orthorhombic Y2Fe3Al9 (space group Cmcm, no. 63)
functional: r2SCAN
principal EFG component Vzz at the Y site: 2.46 ×10²¹ V/m²
ηQ(Y): 0.53

tetragonal Rh2FeSi (space group I4/mmm, no. 139)
functional: r2SCAN
principal EFG component Vzz at the Rh site: 1.70 ×10²¹ V/m²
ηQ(Rh): 0.00
principal EFG component Vzz at the Fe site: -1.67 ×10²¹ V/m²
ηQ(Fe): 0.00
principal EFG component Vzz at the Si site: -0.60 ×10²¹ V/m²
ηQ(Si): 0.00

tetragonal Y2IrAu3Ga4 (space group P-4m2, no. 115)
functional: r2SCAN
principal EFG component Vzz at the Y site: 2.80 ×10²¹ V/m²
ηQ(Y): 0.43

tetragonal La3Co2(CN)2N (space group I4/mmm, no. 139)
functional: r2SCAN
principal EFG component Vzz at the Co site: -2.90 ×10²¹ V/m²
ηQ(Co): 0.00
modulus of the cobalt nuclear quadrupole coupling e²Qq/h: 29.5 MHz
Co NQR frequency ν_NQR (highest line): 6.32 MHz
principal EFG component Vzz at the C site: -1.06 ×10²¹ V/m²
ηQ(C): 0.00

monoclinic KSO2Cl (space group P21, no. 4)
functional: r2SCAN
principal EFG component Vzz at the K site: 0.99 ×10²¹ V/m²
ηQ(K): 0.93
modulus of the potassium nuclear quadrupole coupling e²Qq/h: 1.45 MHz
K NQR frequency ν_NQR (highest line): 0.823 MHz
principal EFG component Vzz at the S site: -18.0 ×10²¹ V/m²
ηQ(S): 0.59

rhombohedral V2WCr6 (space group R-3, no. 148)
functional: r2SCAN
principal EFG component Vzz at the Cr site: -0.59 ×10²¹ V/m²
ηQ(Cr): 0.51
modulus of the chromium nuclear quadrupole coupling e²Qq/h: 2.15 MHz
Cr NQR frequency ν_NQR (highest line): 1.12 MHz

LiCuPuSe3 (space group Cmcm)
functional: r2SCAN
principal EFG component Vzz at the Li site: 0.046 ×10²¹ V/m²
ηQ(Li): 0.79
modulus of the lithium nuclear quadrupole coupling e²Qq/h: 0.044 MHz
Li NQR frequency ν_NQR (highest line): 0.024 MHz
principal EFG component Vzz at the Cu site: 0.21 ×10²¹ V/m²
ηQ(Cu): 0.29

Ni8GeP2 (space group Immm)
functional: r2SCAN
principal EFG component Vzz at the Ge site: 4.74 ×10²¹ V/m²
ηQ(Ge): 0.00
modulus of the germanium nuclear quadrupole coupling e²Qq/h: 22.5 MHz
Ge NQR frequency ν_NQR (highest line): 3.75 MHz
principal EFG component Vzz at the P site: -1.74 ×10²¹ V/m²
ηQ(P): 0.64